Simulation summary

formula, system, theory, remark, sphere-integrated magnetic moment on the CH3 fragment after 6.7 fs [Bohr magnetons], sphere-integrated magnetic moment on the CH3 fragment after 14.48 fs [Bohr magnetons], sphere-integrated magnetic moment on the CH3 fragment after 25.83 fs [Bohr magnetons], sphere-integrated magnetic moment on the CH3 fragment after 40.74 fs [Bohr magnetons], sphere-integrated magnetic moment on the CH3 fragment after 63.24 fs [Bohr magnetons]
amorphous SiO2 with 2.1 OSiMe3 and 2.1 OH per nm², "recoil ejection of CH3 from the surface, single trajectory, recoil energy 4.962 eV, whole CH3 group kicked along the outward surface normal, 1 C–Si bond to the surface, group's C atom 0.92 Å below the topmost atom, 1.45 nm² cell, 0 K", r2SCAN molecular dynamics, a learned potential made the glass, 0.00, 0.00, 0.00, 0.37, 0.42